Simulation summary

Q: What does RPBE give for a neutral O vacancy (next to 3 Be and 1 Mg) in BeMgO2 (space group P3m1) (36-atom cell, from the pure elements) (remark: doubtful: it includes the strain energy of another functional's geometry)?
A: The ΔE<sub>f</sub> is 5.9 eV.

Task: estimate the DFT (r2SCAN) result for a (010)-oriented Ge<sub>2</sub>NiPd surface (space group Pmc2<sub>1</sub>) (6.0 Å slab).
Answer: work function 4.2 eV

Task: estimate the DFT-PBE result for a neutral Pt vacancy in L11 PtCu (space group R-3m) (32-atom cell, Pt-rich).
Answer: ΔE<sub>f</sub> 1.8 eV

Task: estimate the DFT (LDA) result for the (110) surface of TiCo2Hg (space group Fm-3m) (6.4 Å film).
Answer: work function 4.9 eV

Q: What does DFT (LDA) give for a two-dimensional crystal of S<sub>2</sub>Se<sub>4</sub>W<sub>3</sub>?
A: The CBM depth below vacuum is 3.8 eV.

Q: What does DFT-PBEsol give for a neutral Ni vacancy in CdNiO2 (space group R-3m) (28-atom cell)?
A: The DOS near E<sub>F</sub> (about ±0.4 eV) is 0.352 states/eV per atom, the total magnetic moment per cell is 9.996 μB and the largest local spin magnetic moment μ<sub>spin</sub> is 1.247 μB.

Q: What does DFT-PBE give for CdCl<sub>8</sub>Li<sub>4</sub>Na<sub>2</sub> (space group I4/mmm)?
A: The heat of formation is -1.7 eV per atom.

Q: What does DFT-PBEsol give for O<sub>8</sub>Ti<sub>3</sub>Zr (space group P-42m)?
A: The heat of formation is -3.1 eV per atom.

Q: What does DFT-PBE give for a (111)-oriented face-centered cubic Rh surface (8.9 Å slab)?
A: The mean nearest-neighbour distance is 2.679 Å, the slab thickness between the outermost nuclei is 6.532 Å and the minimum atomic pair distance r<sub>min</sub> is 2.674 Å.

Q: What does DFT-PBEsol give for AuCuSn<sub>2</sub> (space group P-3m1)?
A: The G<sub>Hill</sub> is 32.03 GPa, the Young's modulus E in the Hill approximation is 86.19 GPa, the elastic stiffness coefficient c<sub>11</sub> is 123.0 GPa, the elastic stiffness coefficient c<sub>12</sub> is 82.91 GPa, the elastic stiffness coefficient c<sub>13</sub> is 63.58 GPa and the elastic stiffness coefficient c<sub>33</sub> is 173.2 GPa.

Task: estimate the DFT-PBEsol result for a (10-10)-oriented CdMnTe<sub>2</sub> surface (space group P-3m1) (11.0 Å slab) (remark: not the ground state).
Answer: DOS near E<sub>F</sub> (about ±0.2 eV) 0.295 states/eV per atom, spin polarization P close to the Fermi level 1.38 % and largest local spin magnetic moment μ<sub>spin</sub> 4.356 μB

Q: What does PET-OMat-S (machine-learned potential) give for NiAl3 (space group Pnma)?
A: The mean atomic volume is 15 Å^3/atom.

Task: estimate the DFT-PBEsol result for AlGa<sub>2</sub>P<sub>3</sub> (space group P3m1).
Answer: lattice constant a 3.853 Å and cell parameter along the c axis 9.435 Å

Task: estimate the DFT-PBE result for a (110)-oriented GeHfTe<sub>4</sub> surface (space group Cmc2<sub>1</sub>) (11.5 Å slab).
Answer: ionisation energy 4.8 eV

Q: What does DFT-PBE give for the Ge<sub>Si</sub> (q = 0) defect (site 1 of 5) in C<sub>3</sub>Ge<sub>2</sub>Si<sub>5</sub> (space group Cm) (30 atoms/cell)?
A: The DOS near E<sub>F</sub> (about ±0.4 eV) is 0.227 states/eV per atom.

Task: estimate the DFT (r2SCAN) result for PdPtSi<sub>2</sub> (space group Pmn2<sub>1</sub>).
Answer: lattice constant a 3.564 Å, b-axis lattice constant 5.578 Å and cell parameter along the c axis 6.015 Å